First-principles data

formula; system; method; remark; result
Au adatom on a free-standing 1H-MoS₂ monolayer with a nearest-neighbour S divacancy in the top layer; deposited from above, final relaxed position; r2SCAN+rVV10; this method missed its lab check; out-of-plane position relative to the sheet centre plane 1.94 Å
one Ta atom on a free-standing 1H-WS₂ sheet with a WS3 vacancy complex cut from the top side, three S neighbours of the missing W being absent; adsorbed from below; r2SCAN+rVV10; this method missed its lab check; out-of-plane position relative to the sheet centre plane -0.17 Å
Fe single atom + V_S(top) in free-standing 1T-TiS₂ monolayer; deposited from above, final relaxed position; r2SCAN+rVV10; this method missed its lab check; out-of-plane position relative to the sheet centre plane 1.03 Å
one Ni atom on a free-standing 1H-WS₂ sheet with a WS3 vacancy complex cut from the top side, three S neighbours of the missing W being absent; deposited from above, final relaxed position; r2SCAN+rVV10; this method missed its lab check; out-of-plane position relative to the sheet centre plane -0.03 Å
isolated Ru atom on defective free-standing ML 1H-TaS₂ (one V_S, upper S sublayer); deposited from above, final relaxed position; rev-vdW-DF2; the same calculation in r2SCAN+rVV10 missed its lab check; out-of-plane position relative to the sheet centre plane 1.66 Å
one Ti atom on free-standing monolayer 1H-WSe2 with one Se vacancy in the upper face; at the transition state for passing through; r2SCAN+rVV10; -; "out-of-plane position relative to the sheet centre plane 0.41 Å; electrons lost by Ti according to Bader charge analysis 1.30 e; m_Hirshfeld(Ti) 0.16 μ_B; net magnetic moment (spin) 0 μ_B; nearest-neighbor Ti–Se distance 2.40 Å; nearest-neighbor Ti–W distance 2.48 Å"
one Co atom on a free-standing h-BN sheet, one layer thick, with a 21.8° grain boundary built from 5-7 dislocation cores with B-B bonds; adsorbed from below; r2SCAN+rVV10; this method missed its lab check; out-of-plane position relative to the sheet centre plane -1.74 Å
one W atom on free-standing monolayer 1H-MoSe2 with one Se vacancy in the upper face; where it lands from above; r2SCAN+rVV10; this method missed its lab check; out-of-plane position relative to the sheet centre plane 1.08 Å
lone indium adatom on suspended monolayer 1H-WSe₂ with one oxygen dopant replacing an Se atom of the upper face; deposited from above, final relaxed position; r2SCAN+rVV10; this method missed its lab check; out-of-plane position relative to the sheet centre plane 3.30 Å
one Sb atom on free-standing monolayer GaS with one S vacancy in the upper face; where it lands from below; r2SCAN+rVV10; this method missed its lab check; out-of-plane position relative to the sheet centre plane -5.53 Å
isolated Ir atom on defective free-standing ML 1H-MoS₂ (one V_S, upper S sublayer); deposited from above, final relaxed position; r2SCAN+rVV10; this method missed its lab check; out-of-plane position relative to the sheet centre plane 1.77 Å
Ni adatom on a free-standing 1H-MoS₂ monolayer with a single top-side S vacancy, biaxially stretched by 2%; deposited from above, final relaxed position; r2SCAN+rVV10; this method missed its lab check; out-of-plane position relative to the sheet centre plane 1.62 Å
Na single atom + V_S(top) in free-standing 1T-HfS₂ monolayer; deposited from above, final relaxed position; r2SCAN+rVV10; this method missed its lab check; out-of-plane position relative to the sheet centre plane 2.75 Å
one Fe atom on free-standing monolayer 1H-MoS2 with two neighbouring S vacancies in the upper face; where it lands from below; r2SCAN+rVV10; this method missed its lab check; out-of-plane position relative to the sheet centre plane -2.63 Å
lone rhodium adatom on suspended monolayer 1H-WS₂ with one oxygen dopant replacing an S atom of the upper face; at the saddle point for penetration through the sheet; r2SCAN+rVV10; -; "out-of-plane position relative to the sheet centre plane 0.26 Å; electrons lost by Rh according to Bader charge analysis 0.13 e; m_Hirshfeld(Rh) 0.39 μ_B; net magnetic moment (spin) 1 μ_B; nearest-neighbor Rh–O distance 2.03 Å; nearest-neighbor Rh–S distance 2.27 Å"
one V atom on a substrate-free 1T-HfS₂ single layer with an isolated S vacancy in the upper atomic plane of S; adsorbed from below; r2SCAN+rVV10; this method missed its lab check; out-of-plane position relative to the sheet centre plane -1.88 Å
Li adatom on a free-standing 1H-WSe₂ monolayer with a nearest-neighbour Se divacancy in the top layer; at the saddle point for penetration through the sheet; r2SCAN+rVV10; -; "out-of-plane position relative to the sheet centre plane -0.68 Å; electrons lost by Li according to Bader charge analysis 0.81 e; m_Hirshfeld(Li) 0.03 μ_B; net magnetic moment (spin) 1 μ_B; nearest-neighbor Li–Se distance 2.18 Å; nearest-neighbor Li–W distance 2.39 Å"
isolated In atom on defective free-standing ML 1H-MoTe₂ (one V_Te, upper Te sublayer); deposited from above, final relaxed position; r2SCAN+rVV10; this method missed its lab check; out-of-plane position relative to the sheet centre plane 2.10 Å
one Ta atom on free-standing monolayer 1H-WSe2 with two neighbouring Se vacancies in the upper face; where it lands from above; r2SCAN+rVV10; this method missed its lab check; out-of-plane position relative to the sheet centre plane 1.85 Å
one Ag atom on a free-standing 1H-WS₂ sheet with a WS3 vacancy complex cut from the top side, three S neighbours of the missing W being absent; adsorbed from below; r2SCAN+rVV10; this method missed its lab check; out-of-plane position relative to the sheet centre plane -2.13 Å
one Zr atom on a free-standing h-BN sheet, one layer thick, with a 21.8° grain boundary built from 5-7 dislocation cores with B-B bonds; deposited from above, final relaxed position; r2SCAN+rVV10; this method missed its lab check; out-of-plane position relative to the sheet centre plane 2.09 Å
one Ga atom on free-standing monolayer 1H-WS2 with a vacancy of one W and three of its S neighbours (cut from the upper face); at the transition state for passing through; r2SCAN+rVV10; -; "out-of-plane position relative to the sheet centre plane 1.45 Å; electrons lost by Ga according to Bader charge analysis 0.44 e; m_Hirshfeld(Ga) 0.36 μ_B; net magnetic moment (spin) 1 μ_B; nearest-neighbor Ga–W distance 2.74 Å; deformation energy of the sheet 0.22 eV"
one Sn atom on free-standing monolayer 1H-MoSe2 with one Se vacancy in the upper face; where it lands from above; r2SCAN+rVV10; this method missed its lab check; out-of-plane position relative to the sheet centre plane 2.30 Å
one Sn atom on free-standing monolayer h-BN with a single N vacancy; where it lands from below; r2SCAN+rVV10; this method missed its lab check; out-of-plane position relative to the sheet centre plane -2.01 Å